DFT results

## Al$_{3}$Os$_{2}$ (space group No. 139), unsupported (110) film with a thickness of 1.76 nm, made, 8 atomic layers, 300 K, current along [1-10], by projection on atomic spheres
DFT-r2SCAN results
share of the ballistic conductance (layer 1 from the top, Al/Os): 22.6 %
share of the ballistic conductance (layer 2 from the top, Al/Os): 10.1 %
share of the ballistic conductance (layer 3 from the top, Al/Os): 8.3 %
share of the ballistic conductance (layer 4 from the top, Al/Os): 9.0 %

## S-doped 3C-SiC (F-43m, 7.6×10²⁰ cm⁻³, 1.56% of Si sites substituted), periodic array of neutral dopants, at the undoped r2SCAN lattice, site symmetry -43m
DFT-r2SCAN results
remark: not checked against measurements; another form is close in energy, and other methods may prefer it
change from spin-orbit coupling in the Fermi level's depth in the band (undoped host with as many electrons in rigid bands): 0.000 eV

## amorphous In-Ga-Zn-O (In:Ga:Zn = 5:1:6), O atom (bonded to 1 In, 1 Ga and 2 Zn; 2.51 Å from the defect) at an O vacancy holding one H (charge -1; as H on metal; the missing O was bonded to 2 In and 2 Zn; nearest metals Zn at 1.8 Å, In at 1.9 Å, In at 1.9 Å, Zn at 2.5 Å and Zn at 3.1 Å)
DFT-r2SCAN results
remark: not checked against measurements; a learned potential made the glass; the structure isn't a minimum in HSE06; metals trap two of the electrons, and in HSE06 such forms are almost never as stable as charge +1; without the cell's charged background, about 0.2 eV higher per unit of positive charge; with the core hole its sign may differ
initial-state O 1s binding-energy shift (relative to its element's mean in the defect-free film): 0.25 eV
initial-state O 1s binding-energy shift (relative to the same atom without the defect): 0.11 eV

## the reaction Ti(Cp)* → Ti(cyclo[CCHCHCHCH])* + H* on Si/Ti-terminated Ti5Si3(0001)
harmonic transition-state theory on r²SCAN+rVV10//rev-vdW-DF2 results
remark: the same calculation in rev-vdW-DF2 missed its lab check on barriers; run without spin, with rev-vdW-DF2's change with spin added; the program warned about an electronic state
log10 of the backward rate constant in s⁻¹ (300 °C, per site at unit coverages): -0.8

## 4H-SiC (space group P63mc), Mg on Si's site next to interstitial F, on the hexagonal site of Si, net spin 1 μB at charge -2 and 0 μB at charge -3
r²SCAN + one-dimensional multiphonon theory with HSE06 coupling results
remark: one charge is never the lowest (negative U); the pair isn't bound at some charges; the carrier changes its orbital on the way; from an extrapolated curve; other routes probably dominate; such values missed their lab check badly, and real capture can be far faster
direct multiphonon capture cross-section at 300 K (hole capture at charge -3): 1.5e-18 cm²

## hydroxylated α-Al2O3(0001), with 15.3 bridging OH per nm², reaction O-H* + Sb(OEt)3 → O-Sb(OEt)2* + EtOH (first ligand exchange), 1.37 nm² cell
rev-vdW-DF2//r²SCAN+rVV10 results
remark: r2SCAN+rVV10 missed its lab check on barriers
activation barrier (largest rise from a minimum to a saddle): 0.62 eV
transition-state energy (relative to the separated reactants): -0.53 eV
reverse barrier (largest rise from a minimum to a saddle): 0.00 eV
overall barrier (largest rise from any state to a later one, desorption included): 0.66 eV

## BH$_{3}$* + I* → BH$_{2}$* + HI* over Mo(321) at an I precoverage of 6.3 per nm², 1.11 nm² cell
rev-vdW-DF2 results
remark: not checked against measurements; an adsorbed state may be short-lived
reaction energy (each species adsorbed separately): 1.29 eV

## crystalline AlP (F-43m) containing 6.25 Te_P impurities per hundred P sites (1.5×10²¹ cm⁻³), periodic array of neutral dopants, at the undoped r2SCAN lattice, no spin-orbit coupling
DFT-r2SCAN results
remark: not checked against measurements
band velocity relative to the undoped band's (corrected for the array's band folding, at the Fermi surface): 1.04
spectral weight kept by the unfolded band (at the Fermi surface): 89 %
share of the band on Te (at the Fermi surface): 4.6 %
share of the band on the replaced atom before doping (at the Fermi surface): 2.7 %

## surface reaction SiH$_{3}$Cl* → SiH$_{3}$* + Cl* over Si-terminated NbSi$_{2}$(10-12) with a preadsorbed Cl density of 9.1 per nm², 1.53 nm² cell
harmonic transition-state theory on optB88-vdW//rev-vdW-DF2 results
remark: the same calculation in rev-vdW-DF2 missed its lab check on clean surfaces' barriers; the layer has a lower arrangement that the search missed; the barrier may be too high, as the path starts above the reactants' lowest state; the surface itself rearranges; counts from the reactant's rearranged layer; the top may be too high, as its layer is in a higher form than the reactant's; the search may have missed a lower arrangement of the layer; may include a further rebuilding of the surface
log10 of the reaction probability per collision from the gas (300 °C, if the layer doesn't block it): -22.9

## amorphous In-Ga-Zn-O (In:Ga:Zn = 2:1:1), O atom (neighbours Ga at 1.82 Å (which has 4 O), Zn at 1.99 Å (4 O), In at 2.09 Å (5 O); 2.85 Å from the defect) at an O vacancy (charge +2; the missing O was bonded to 2 In and 1 Ga; nearest metals In at 2.2 Å, Ga at 2.9 Å, Zn at 3.2 Å, In at 3.4 Å and Ga at 3.8 Å)
LAK with a full core hole on r²SCAN geometries results
remark: such values missed their lab check; a learned potential made the glass
shift of the onset of the O K-edge absorption (relative to the same atom without the defect): -0.54 eV
shift of the centroid of the O K-edge absorption (relative to the same atom without the defect): 0.00 eV

## non-crystalline In-Zn oxide of metal composition In:Zn = 1:3, Zn atom (with a share of the trapped electrons; neighbours O at 1.98, 2.06 and 2.07 Å; nearest metal Zn at 2.45 Å; 1.9 Å from the defect) at an O vacancy (charge 0; the missing O was bonded to 1 In and 3 Zn; nearest metals Zn at 1.8 Å, Zn at 1.9 Å, In at 2.2 Å, Zn at 2.8 Å and Zn at 3.4 Å)
DFT-r2SCAN results
remark: a learned potential made the glass
gain of s electrons in the atom's sphere (relative to the same atom without the defect): 0.05

## hydroxylated w-ZnO(0001) with a bridging OH coverage of 5.6 nm⁻², surface O atom (bonded to H and 2 Zn; accepting an H bond from O; 0.2 Å above the adsorbate-free surface's top heavy atom) beside the adsorbed product of the step O-InEt2* + H2O → O-InEt(OH)* + C2H6 (earlier: InEt3 binds at O-H and loses Et as C2H6), coverage 0.92 per nm²
HSE06 ΔSCF on r²SCAN+rVV10 geometries results
remark: its lab check passed, but had no case like this; the slab has an unscreened polarization field; the slab's own field lowers the top's lines by roughly 0.2 eV against the substrate's; the product may have lower forms
core-level O 1s binding energy (from the vacuum level of the adsorbate-free surface, calibrated to one measured line): 534.48 eV
core-level O 1s binding-energy shift (relative to the substrate's own line): 1.36 eV